First-principles data

Q: What does HSE06//r2SCAN+rVV10 give for the removal of one surface atom as MoF6(g) on monolayer MoS₂ with 8.6 S per nm² replaced by F (1.40 nm² supercell) (remark: not checked against measurements; a rebuilt layer, which a real surface needn't reach; an upper bound)?
A: The energy of removal at the most favourable site found, using surface ligands where any are needed is 11.71 eV.

Q: What does HSE06 + one-dimensional multiphonon theory give for a defect pair of a substitutional N atom and the vacancy (N_Si–V_Si) in diamond cubic silicon [Fd3̄m, #227] (net magnetization 0 μB (q = +1), 1 μB (q = 0)) (remark: from an extrapolated curve; such values missed their lab check badly, and real capture can be far faster)?
A: The hole capture cross-section σp at room temperature via direct multiphonon emission, defect charge q = 0 before capture is 2.1e-14 cm², the hole capture cross-section σp at 150 K via direct multiphonon emission, defect charge q = 0 before capture is 3.1e-14 cm², the hole capture cross-section σp at 450 K via direct multiphonon emission, defect charge q = 0 before capture is 1.5e-14 cm², the nonradiative hole capture coefficient at room temperature, direct multiphonon emission, for a centre initially in charge state 0 is 3.2e-07 cm³/s and the thermal activation energy of σp near 300 K, hole capture by the defect in charge state 0 is -0.02 eV.

Q: What does DFT-r2SCAN give for a defect pair of Sn on the Ga site and the H interstitial (Sn_Ga–Hᵢ) in wurtzite gallium nitride (charge 0, Cs symmetry, local vibrational mode: the 3rd highest of 3)?
A: The proportion of the vibrational mode's kinetic energy localised on the hydrogen of the defect is 0.93 and the angle between the c axis and the displacement of the defect H atom is 16 deg.

Task: estimate the r2SCAN ΔSCF on r2SCAN+rVV10 geometries result for a Cl atom (bonded to Mo) of intact adsorbed MoO2Cl2 on OH-terminated amorphous HfO₂ (6.7 OH nm⁻²) (adsorbed at an areal density of 0.84/nm²) (remark: not checked against measurements; one small patch, and a learned potential made the glass).
Answer: chemical shift ΔEb of the chlorine 2p3/2 binding energy relative to chlorine bonded to molybdenum in MoO₂Cl₂ vapour -2.95 eV, initial-state component of the Cl 2p3/2 binding energy shift with respect to Cl bound to Mo in gaseous MoO₂Cl₂ -1.68 eV and final-state term of ΔBE(Cl 2p3/2) vs. gas-phase MoO₂Cl₂ (reference Cl bonded to Mo) -1.27 eV